Task: estimate the LC-ωPBE-D3(BJ)/SMD//B3LYP-D4 result for the aqueous reaction H3PO4 + H6N2O2Si2 (SMILES O[Si]1(O)N[SiH2]N1) → Si(OH)2(NHSiH2NH2)(OP(O)(OH)2) (undissociated solutes at 1 mol L⁻¹ in pure water, no explicit solvent molecules) (remark: checked against only a few measurements).
Answer: ΔG_rxn at 25 °C -126.0 kJ/mol

Task: estimate the PBE0-D3(BJ)/SMD//B3LYP-D4 result for the formation of [InF(OH)3]⁻ and NH3 from [In(OH)3(NH2)]⁻ and HF in aqueous solution (undissociated solutes at 1 mol L⁻¹ in pure water, no explicit solvent molecules) (remark: checked against only a few measurements; the continuum hydrates HF too weakly; continuum solvation is poor at so high a charge).
Answer: ΔG_rxn at 25 °C -94.2 kJ/mol